First-principles data

r2SCAN run on monoclinic ScNbCoSi₂ [C2/m, No. 12] finished: average nearest-neighbor distance at the 15-coordinate Nb site = 3.028 Å